DFT results

HSE06 ΔSCF run on SiO2 on (111) silicon, Si atom (bonded to 4 O at 1.59 to 1.65 Å; 4.0 Å from the defect's centre; 2.2 Å into the amorphous SiO2 from the interface) at an O dangling bond (backed by one Si) (charge +1; 4.2 Å into the amorphous SiO2 from the interface) in a stack (remark: atoms' shifts narrowly missed their lab check; one small model of the interface; atoms move off their sites; the defect has rebonded away from its first site; the frozen core made Si's shifts 12% too large in test molecules; not converged with the cell's size) finished: Si 2p core-level shift (CLS) referenced to the same atom in the defect-free cell = 0.43 eV
r2SCAN ΔSCF on HSE06 geometries run on SiO2/4H-SiC(1-100), Si atom (bonded to 3 O at 1.62 to 1.69 Å and 1 Si at 2.48 Å; 1.2 Å from the defect's centre; 3.7 Å into the amorphous SiO2 from the interface) at an O vacancy (charge 0; 2.6 Å into the amorphous SiO2 from the interface) in a stack (remark: atoms' shifts narrowly missed their lab check; one small model of the interface; the frozen core made Si's shifts 12% too large in test molecules; includes this model's interface dipole) finished: Si 2p binding energy shift with respect to the average in the interior of defect-free 4H-SiC = 1.99 eV